Hf15Te10Br2 (Cm), close pair by HSE → electronic density of states near the Fermi level (within about 0.4 eV) 0.412 states/eV per atom
Si6C (R3m, rhombohedral), neutral silicon vacancy (site 11 of 12), 42-atom simulation cell by v2-sregTM → electronic density of states near the Fermi level (within about 0.4 eV) 0.148 states/eV per atom